Calculated properties

| Compound | Space group | Case | Method | Remark | Result |
|---|---|---|---|---|---|
| barium chromium sulfide BaCrS3 | #194 | (10-10) facet, 11.4 Å film | HSE06 | - | E_vac − EF 4.50 eV |
| vanadium aluminum nitride V2AlN | #194 | (11-20) facet, 7.1 Å film | AM05 | - | E_vac − EF 3.45 eV |
| V-Mo-Rh compound V5Mo4Rh | #123 | (101) facet, 11.9 Å film | r2SCAN | - | mean NN distance 2.528 angstrom; film thickness measured between the outermost atomic centers 10.98 angstrom; shortest interatomic distance d_min 2.362 angstrom |
| PPd4Si (110) | #141 | 8.0 Å film | PBEsol | doubtful | N(E) within ~0.2 eV of EF 0.412 states/eV per atom |